DFT results

Co3Ru3Ge2Si [P-62m] by PBEsol+DMFT → calculated bandgap 0.00 eV
Co2Cu5 [C2/m], (100) face, thickness t = 12.3 Å by DFT-PBEsol → electronic density of states near the Fermi level (within about 0.2 eV) 0.740 states/eV per atom, spin polarization ratio near the Fermi energy -52.88 %, highest spin moment of any atom 1.679 Bohr magnetons
La2Y4Sn3N2 [I-4m2] by DFT-r2SCAN → ρ 5.756 g/cm3, average nearest-neighbor distance ⟨d_NN⟩ 2.577 angstrom, lattice parameter a 4.811 angstrom, unit cell dimension c 25.37 angstrom, average distance from La to the nearest atom 2.487 angstrom, average distance from Y to the nearest atom 2.334 angstrom
Ru3Co [P63/mmc], (10-10) surface, 9.1 Å film by vdW-DF-C09 → E_vac − E_F 4.84 eV
SrCu [R-3m], (11-20) face, thickness t = 6.4 Å by DFT-PBEsol → electronic density of states near the Fermi level (within about 0.2 eV) 0.630 states/eV per atom
Ga2O3 [Pbcn], (100) surface, 7.4 Å film by DFT-HSE06 → calculated bandgap 4.18 eV; vs experiment: bulk Ga2O3 (β, C2/m): optical gap 4.7 eV (single crystal, (100) face, UV transmission)
FeSi2 [Cmce], Bi substituting for Si (site 1 of 2), 1 in 16 by DFT-PBEsol (remark: doubtful: the moment doesn't fit the electron count, so bands are partly filled on this k-mesh) → net spin magnetic moment per cell 0.609 Bohr magnetons, highest spin moment of any atom 0.185 Bohr magnetons
Re3PtFe4 [Fmm2] by DFT-HSE06 (remark: doubtful: it includes the strain energy of another functional's geometry) → enthalpy of mixing ΔH_mix from the Pmma end members ReFe and PtFe 344.2 meV atom⁻¹